{"compound": "praseodymium indate", "space_group": "Pnma", "method": "r2SCAN shifted to the HSE06 gap", "index of refraction along a at a wavelength of 589 nm": 2.09, "index of refraction along b at a wavelength of 589 nm": 2.05, "n_c(589 nm)": 2.10}
{"compound": "SrAsF5", "space_group": "Pbcm", "method": "r2SCAN", "calculated VBM–CBM gap [eV]": 5.8}
{"compound": "Ag5SiTe6", "space_group": "C2/m", "method": "r2SCAN+rVV10", "position of the reflectivity dip [nm]": 480, "reflectance at the dip [%]": 32}
{"compound": "Cu2HgSnSe3S", "space_group": "Cm", "method": "GW (G0W0 from HSE06)", "QP weight at the VBM": 0.70, "quasiparticle weight at the conduction band minimum": 0.74}